Computed values

Q: What does hybrid DFT (HSE06) give for Nb6WPd (space group I4/mmm)?
A: The density of states within about 0.2 eV of the Fermi level is 0.582 states/eV per atom.

Task: estimate the hybrid DFT (HSE06) result for a neutral Hf vacancy in Hf2WTiO8 (space group C2) (36-atom cell) (remark: doubtful).
Answer: net spin moment of the cell 0.000 μB and largest spin moment on one atom 0.763 μB

Q: What does MS-B86bl give for a Pd_Ru center in Ta2RuCo5 (space group Cmmm) (1 in 4) (remark: doubtful: it includes the strain energy of another functional's geometry)?
A: The substitution energy is -0.24 eV.

Task: estimate the HISS result for the (100) surface plane of TaNb5W2 (space group I4/mmm) (11.4 Å film).
Answer: density of states within about 0.2 eV of the Fermi level 0.762 states/eV per atom

In experiments on bulk KO3I (P1), the optical gap is 4.02 eV (single crystal, 298 K, optical absorption edge).
Task: estimate the DFT (PBEsol) result for the (010) surface plane of KO3I (space group P21/m) (9.6 Å film).
Answer: calculated band gap 3.44 eV

Task: estimate the MACE-MPA-0 (machine-learned potential) result for a neutral Mg vacancy (5-fold site) in Mg3MnN3 (space group Cmcm) (28-atom cell, from the pure elements).
Answer: formation energy 1.88 eV

Q: What does DFT (PBEsol) give for Ti2Pt2GaSb (space group I-42d) (remark: doubtful)?
A: The electron effective mass is 0.61 electron masses.

Q: What does PET-MAD-S 1.6 (machine-learned potential) give for Zr2Si (space group P-62m)?
A: The elastic constant C44 is 74.69 GPa, the Poisson's ratio (Hill average) is 0.279, the longitudinal speed of sound in a polycrystal is 5.699 km/s, the transverse speed of sound in a polycrystal is 3.158 km/s and the elastic Debye temperature is 386.6 K.

Q: What does DFT (r2SCAN) give for the (10-11) surface of Ca4Se3 (space group R-3m) (10.6 Å film) (remark: doubtful: the cells may differ in a second way, such as a distortion that only some of them made, so their differences needn't come from the stated change)?
A: The density of states within about 0.2 eV of the Fermi level is 0.281 states/eV per atom.

Task: estimate the DFT (PBEsol) result for the (100) surface plane of PdTe5 (space group P2/m) (15.3 Å film).
Answer: surface energy 0.36 J/m²

Task: estimate the DFT (PBEsol) result for BaMg3 (space group P63/mmc).
Answer: lattice constant a 7.427 Å, lattice constant c 5.371 Å, density 2.721 g/cm³, mean distance to the nearest neighbour 3.317 Å and shortest distance between two atoms 3.215 Å

Q: What does DFT (r2SCAN) give for the (101) surface of Ba3Ti2O6 (space group I4/mmm) (11.7 Å film)?
A: The mean distance to the nearest neighbour is 2.149 Å, the distance between the film's outermost nuclei is 11.15 Å and the shortest distance between two atoms is 1.781 Å.

Q: What does DFT (PBEsol) give for a Co_Rh center in Ir2RhGa4 (space group I4/mmm) (1 in 4)?
A: The density of states within about 0.4 eV of the Fermi level is 0.445 states/eV per atom.

Q: What does DFT (r2SCAN) give for Se substituting for I in Cs2ScTlI6 (space group R-3) (1 in 18)?
A: The net spin moment of the cell is 1 μB and the largest spin moment on one atom is 0.363 μB.

Task: estimate the DFT (r2SCAN) result for the (100) surface of BaCaCdAsBi (space group Cmc21) (9.1 Å film).
Answer: mean distance to the nearest neighbour 2.898 Å, distance between the film's outermost nuclei 7.699 Å and shortest distance between two atoms 2.600 Å

Task: estimate the DFT (LDA) result for a Cs_Ba center (12-fold site) in Ba3SrTa2O9 (space group P-3m1) (11.1% Cs).
Answer: net spin moment of the cell 0.999 μB and largest spin moment on one atom 0.087 μB